Cu (Fm-3m, cubic), substitutional Mn-Cl pair (both on Cu sites), supercell of 108 sites, pair distance 4.44 Å, ideal sites 4.37 Å apart, 2 shared host neighbours by DFT (r2SCAN) -> change in total relaxation volume on association of the two defects -0.1 Å³, max. displacement of a matrix atom 0.10 angstrom, partial charge on manganese from Bader analysis 0.72 e, nearest Mn–Cu separation 2.53 angstrom, offset Δr(Mn) from the lattice site 0.02 angstrom, partial charge on chlorine from Bader analysis -0.61 e
K-for-Ta substitution in amorphous TaC, mean of the per-site values by RPBE on r2SCAN geometries (remark: not checked against measurements; a learned potential made the glass) -> substitution energy relative to bulk K and bulk Ta 4.63 eV
vacuum-separated ZrO<sub>2</sub> (101) slab containing 6 cation planes and constructed from the tetragonal structure (space group P42/nmc), 1 Ta on Zr sites and 1 N on O sites per 45 Å² cell, outermost cation layer, unterminated, Miller indices referred to a 3.6 × 3.6 × 5.2 Å cell by one-shot HSE06 on r2SCAN+rVV10 orbitals and geometries (remark: not checked against measurements) -> energy of solution with monoclinic TaON as reactant and monoclinic ZrO<sub>2</sub> as product 0.372 eV per Ta
ordered Mg<sub>0.5</sub>Zn<sub>0.5</sub>Se (P-4m2, tetragonal), P<sub>Se</sub>, alloy with an ordered atomic arrangement by DD-RSH-CAM (remark: this method missed its lab check) -> E(0/−1) - E<sub>VBM</sub> 1.43 eV, E<sub>CBM</sub> - E(0/−1) 2.32 eV
a-SiO<sub>2</sub> surface at a free OH coverage of 1.4 per nm², one impact of a neutral 25 eV Ne atom, incident along the normal, aimed at a point 0.1 Å from the highest Si atom, on a line that passes 1.28 Å from O at the top and 1.96 Å from H 0.1 Å above the top, slab at 0 K, depths below the host's highest atom, negative above it by r2SCAN molecular dynamics (remark: the total energy wasn't well conserved; one trajectory, not a mean; a learned potential made the glass) -> increase in potential energy at t = 0.8 fs 0.00 eV, increase in potential energy at t = 5.1 fs 0.25 eV, increase in potential energy at t = 9.3 fs 2.24 eV, increase in potential energy at t = 14 fs 7.24 eV, increase in potential energy at t = 18.7 fs 13.09 eV, increase in potential energy at t = 21.2 fs 11.76 eV
pristine InP (110) facet, C atom (bonded to H, N and C; one of 2 alike) of intact adsorbed pyridine, surface coverage 0.68 nm⁻² by PBEsol ΔSCF on r2SCAN+rVV10 geometries (remark: not checked against measurements; less sure, as electrons probably drifted into a level that the hole pulls down) -> ΔBE(C 1s) relative to C bonded to H, N and C in gaseous pyridine -0.35 eV
bare ZnO(10-10) in the wurtzite structure, ordered monolayer of the alcohol C8H18O (R-OH → RO* + H*, R = octyl, H* on a surface anion), 2.98 molecules/nm², 1 per cell by rev-vdW-DF2 -> count of tail torsion angles in the gauche state 0 per cell, average number of bonds formed with the substrate 1 per molecule, bond distance between the adsorbate O and the surface Zn 1.93 angstrom
Sb<sub>2</sub>Te<sub>3</sub>, Te primary knock-on atom (PKA), tetradymite structure, recoiling atom with 3 Sb bonds, 140-atom supercell, 0 K, at the r2SCAN+rVV10 lattice, PKA moving along [0.93 -1 0.07 0.06], 19° from the nearest bond, trajectory line 1.0 Å from the Sb atom 2.8 Å ahead, single trajectory, PKA energy 18.8 eV by r2SCAN molecular dynamics -> kinetic energy of the primary knock-on atom at 78.15 fs 3.36 eV, kinetic energy of the primary knock-on atom at 116.8 fs 2.20 eV, kinetic energy of the primary knock-on atom at 176.03 fs 0.30 eV, kinetic energy of the primary knock-on atom at 263.9 fs 0.47 eV, kinetic energy of the primary knock-on atom at 391.4 fs 0.07 eV, kinetic energy of the primary knock-on atom at 586.4 fs 0.49 eV
splitting of adsorbed CH<sub>2</sub>CHCHCH<sub>2</sub> into adsorbed CH<sub>2</sub>CHCHCH and one hydrogen adatom on the silicon-terminated (10-11) plane of hexagonal MoSi<sub>2</sub> by optB88-vdW//rev-vdW-DF2 (remark: not checked against measurements) -> reaction energy at infinite separation of the adsorbed species -0.14 eV
4H-SiC(000-1), with one H on each top C atom, after adsorbing 6.1 HCl per nm², 0.98 nm² cell by r2SCAN+rVV10 (remark: a rebuilt layer, which a real surface needn't reach; on the hexagonally stacked one of this polytype's two terraces; this method missed its lab check on level shifts) -> shift of the vacuum level from the unmodified surface, relative to the potential deep in the slab 1.45 eV
the first transition state in the aqueous cleavage of the In-O bond of In(OH)2(H2O)-OIn(OH)2(H2O) (a cluster model of In2O3) by H2PO4⁻, 3 further explicit waters, etchant at 1 mol/L, a path on which the metal first binds the new group; at this point: In-O forms and H transfer by ωB97M-V/SMD//B3LYP-D4 -> Wiberg index of the scissile In–O bond to the leaving group 0.38, IAO charge on the central In atom 1.55 e, net atomic charge of the leaving O from IAO population analysis -0.90 e, Wiberg bond order (WBO) of the forming indium–oxygen bond 0.12
HCOOH* + I* → HCOO* + HI* over Mo(321) at an I precoverage of 5.4 per nm², slab cell with a surface area of 1.11 nm² by RPBE//rev-vdW-DF2 (remark: the layer rearranges into a higher form than its reference, and a lower one may exist; the path's real top is probably higher; only an estimate, as no saddle converged) -> ΔE‡ from the separately adsorbed reactants 0.40 eV, activation energy of the reverse reaction from the separately adsorbed products 0.65 eV